DFT results

Crystal & Theory & Remark & Calculated optical band gap E$_{g}$ from the Tauc plot [eV] & n at 633 nm \\
\hline
Si$_{0.5}$Al$_{0.39}$Y$_{0.11}$O$_{x}$ glass & r²SCAN with HSE06's shift & a learned potential made the glass & 6.45 & 1.599 \\